DFT results

* monoclinic HfO₂ [P2₁/c], interstitial N, charge 0, spin 1/2, about C1 symmetry, nucleus: O with 1 N at 1.39 Å and 3 Hf at 2.17 to 2.30 Å, 1.39 Å from the atom with the most spin: r2SCAN on HSE06 geometries (remark: in a test radical the isotropic part was over 25% off the all-electron value) ¹⁷O isotropic hyperfine coupling constant -31.7 MHz, oxygen-17 anisotropic hyperfine constant b, defined by A∥ = a + 2b -34.3 MHz
* clean Mo(110), MoOCl4 adsorbed on a full inhibitor layer of aniline (bound by aniline → C6H6N* + ½ H2; 2.6 per nm²), 1.54 nm² cell: transition-state theory on optB88-vdW//r2SCAN+rVV10 (remark: not checked against measurements; each molecule is taken to wait as the bound ion; the adsorbed precursor is ionized, so this holds only at about one per cell; with estimated vibrations) Ea(molecular desorption, 400 °C) in the Arrhenius rate law 2.33 eV, decadic logarithm of the molecular desorption rate constant in s⁻¹ at 250 °C -5.9, decadic logarithm of the molecular desorption rate constant in s⁻¹ at 400 °C -0.8, decadic logarithm of the molecular desorption rate constant in s⁻¹ at 550 °C 2.3
* Hf₃Cu₄Si₄ [Immm], r2SCAN structure, axes a < b < c: LAK + Boltzmann transport with a constant mean free path (remark: the same calculation in r2SCAN missed its lab check) effective carrier density derived from the magnitude of the averaged Hall coefficient at 295 K 2.57 ×10²² cm⁻³, μH(295 K) per nm of mean free path 1.38 cm²/(V s)
* gas-phase reaction B(OMe)3 + H2O → B(OH)(OMe)2 + MeOH: PBE0-D3(BJ) (remark: not checked against measurements) 298 K reaction enthalpy 3.9 kJ/mol, ΔS(298 K, 1 bar) for the reaction 22 J/(mol K)
* gas-phase dissociation dmamp → (CH3)2NCH2C(O)CH3 + CH3, parent molecule: 1-dimethylamino-2-methyl-2-propoxyl radical: PBE0-D3(BJ)//ωB97X-D3(BJ) (remark: not checked against measurements) BDE(0 K) 0.34 eV
* θ-TaN, vanadium-for-Ta substitution: r2SCAN (remark: a doubtful electronic state; not checked against measurements) V_rel -3.8 Å³, biaxial strain coefficient of the formation energy, (001) plane, tensile strain positive 112 meV/%, ∂E_form/∂ε for [100] uniaxial loading with free lateral relaxation, tensile strain positive 40 meV/%
* 4H-SiC [P6₃mc], O-for-C substitution, in its lowest form at each charge: HSE06 (remark: its two charges lie on unlike sites or axes; not checked against measurements) trap level Et − Ev (0/+1) 2.32 eV, dε(+1/0)/dP, referenced to the VBM 8 meV/GPa, pressure coefficient of the (+1/0) transition level relative to the conduction band, as depth below the CBM -6 meV/GPa
* amorphous InGaZnO₄ cooled from the melt at 270 K/ps, In atom (with a share of the trapped electrons; neighbours O at 2.08, 2.13, 2.21 and 2.30 Å; nearest metal Zn at 2.96 Å; 1.92 Å from the defect) at an O vacancy (charge 0; the missing O was bonded to 2 In and 2 Zn; nearest metals Zn at 1.7 Å, In at 1.9 Å, In at 2.1 Å, Zn at 2.6 Å and Zn at 3.2 Å): r2SCAN (remark: a learned potential made the glass) s-electron gain inside the atomic sphere vs. the same atom with no defect 0.08
* polar orthorhombic (Pca21) ZrO₂ with Gd on 6.25% of the cation sites and F on 3.12% of the anion sites, stress-free, one quasi-random Zr30Gd2O62F2 cell: PBEsol (remark: not checked against measurements) arithmetic mean of the Voigt and Reuss bulk moduli 203 GPa, GH 97 GPa
* methylated amorphous SiO2 (a model of SiOCH), with 2.8 Si-CH3 and 1.4 OH per nm², carrying the product of O-H* + Ru(tmm)(CO)3 → O-Ru(CO)3(tmm·H)*, H2 adsorbed, 1.45 nm² cell: r2SCAN+rVV10 (remark: not checked against measurements; one patch of a glass that a learned potential made; the precursor's own reaction is doubtful; the slab may have a lower form) molecular ΔE_ads (negative for binding) -0.06 eV
* gas-phase protolysis Ir(MeCp)(cod) + HCOOH → Ir(HCOO)(cod) + MeCpH, MeCpH: 1-methylcyclopentadiene, cod: 1,5-cyclooctadiene: PBE0-D3(BJ)//ωB97X-D3(BJ) (remark: the same calculation in ωB97M-V missed its lab check on activation energies; part of the path wasn't followed, so the barrier may be higher) Δ‡H at 298 K (singlet PES, referenced to separated reactants) 99.6 kJ/mol
* a-Si₃N₄ with 4.3 NH₂/nm² and 4.3 NH/nm², isopropoxodimethylaluminium adsorbed, 1.16 nm² cell: rev-vdW-DF2//r2SCAN+rVV10 (remark: not checked against measurements; one patch of a glass that a learned potential made; the slab has a lower form) molecular ΔE_ads (negative for binding) -1.76 eV
* ZnSe [F4̄3m], antiphase boundary with (110) as its boundary plane, after sliding sideways from the ideal structure: LDA on r2SCAN geometries (remark: not checked against measurements) fault energy per unit area 1817 mJ/m²
* cyclo[CH₂CH₂CH₂CHCHCH] on Ru/Si-terminated CsCl-type RuSi(110): r2SCAN+rVV10//rev-vdW-DF2 (remark: the same calculation in rev-vdW-DF2 missed its lab check) formation energy referenced to gas-phase CH₄ and H₂ 5.52 eV
* a-Ga-Zn-O (cation ratio Ga:Zn = 5:1), O atom (bonded to 2 Ga and 1 Zn; 3.66 Å from the defect) at an O vacancy holding one H (charge -1; as H on metal; the missing O was bonded to 3 Ga; nearest metals Ga at 1.6 Å, Ga at 1.8 Å, Ga at 2.1 Å, Ga at 3.4 Å and Ga at 3.4 Å): LAK on r2SCAN geometries (remark: such values missed their lab check; a learned potential made the glass; metals trap two of the electrons, and in HSE06 such forms are almost never as stable as charge +1) ¹⁷O NMR quadrupolar coupling parameter C_Q 4.80 MHz
* P21/c-ZrO₂, clamped to the polar phase's (001) plane at -1% biaxial strain, in its own lowest orientation: r2SCAN (remark: not checked against measurements) theoretical band gap Eg 4.21 eV
* non-crystalline In–Ga–Zn oxide with [In]:[Ga]:[Zn] = 2:3:1, Ga atom (bonded to 4 O; 2.58 Å from the defect) at interstitial H (charge -1; as a hydroxyl; nearest metals Ga at 2.5 Å, Ga at 2.6 Å, Ga at 2.6 Å, In at 2.9 Å and In at 2.9 Å): LAK on r2SCAN geometries (remark: such values missed their lab check; a learned potential made the glass; it may ionize in a larger cell; metals trap two of the electrons, and in HSE06 such forms are almost never as stable as charge +1; the sign means little, as η is near 1) gallium-71 quadrupolar coupling C_Q 13.1 MHz
* reaction Ru(dmbd)(CO)* → Ru(dmbd)* + CO* on Ru(10-11), dmbd: 2,3-dimethylbutadiene: r2SCAN+rVV10//rev-vdW-DF2 (remark: the same calculation in rev-vdW-DF2 missed its lab check) activation energy (Ea) relative to the adsorbed reactant state 0.45 eV
* magnesium in place of an ruthenium atom in amorphous Ru₅₀Ta₅₀, mean over sites: r2SCAN (remark: this method missed its lab check; a learned potential made the glass; only 1 site gave a value; sites were chosen for an easy hop of the host's atom) ΔEa vs Ru self-diffusion, vacancy hop (barrier difference − binding) -0.68 eV
* Ru-decorated Σ5 (310)[001] symmetric tilt GB in face-centred cubic Cu, substituting for Cu, 4.95 solute atoms per nm²: r2SCAN shortest Ru-Cu contact 2.61 Å, Bader charge qB of the Ru impurity -0.04 e, grain boundary expansion relative to the clean boundary, measured along the boundary normal 0.04 Å
* CH₃NHCHCH₂(a) → CH₃NHCHCH(a) + H(a) on CoSi(100)-Co/Si: harmonic transition-state theory on r2SCAN+rVV10//rev-vdW-DF2 (remark: the same calculation in rev-vdW-DF2 missed its lab check on barriers; the slab's lower magnetic state isn't used) base-10 logarithm of the forward reaction rate constant in s⁻¹ at 200 °C 4.5, base-10 logarithm of the forward reaction rate constant in s⁻¹ at 300 °C 6.3, base-10 logarithm of the forward reaction rate constant in s⁻¹ at 400 °C 7.5, lg(k_rev/s⁻¹) at 300 °C, site-normalised, unit coverages 9.2, log10 of the fraction of gas-phase collisions with the surface that lead to reaction at 300 °C 0.0
* non-crystalline In–Ga–Zn oxide with [In]:[Ga]:[Zn] = 3:1:2, O atom (bonded to 1 In, 1 Ga and 2 Zn at 1.95 to 2.18 Å), defect-free, quenched sample 6: LAK on r2SCAN geometries (remark: such values missed their lab check; a learned potential made the glass) ¹⁷O NMR quadrupolar coupling parameter C_Q 0.69 MHz
* amorphous WO₃ with 4.1 OH/nm² (model of the native oxide on W), reaction MoF6 → MoF5* + F*, 1.46 nm² cell: ωB97M-V//r2SCAN+rVV10 (remark: r2SCAN+rVV10 missed its lab check on barriers; from a constrained structure, not a true saddle; one patch of a glass that a learned potential made) ETS − E(separated reactants) -0.83 eV
* gas-phase EI fragmentation pathway HfF(OH)₃ + e⁻ → [HfF(OH)₂]⁺ + OH + 2e⁻: r2SCAN-D4//ωB97X-D3(BJ) (remark: not checked against measurements) thermodynamic threshold (T = 0 K) 12.49 eV